Calculated properties

GGA-PBEsol gives SrPdCl$_6$ (R-3m, #166) a hole mass (harmonic mean over directions) of 2.134 m_e, an elastic constant C11 of 8.31 GPa, an elastic constant C12 of 3.87 GPa, an elastic constant C13 of 14.35 GPa and an elastic constant C33 of 65.43 GPa.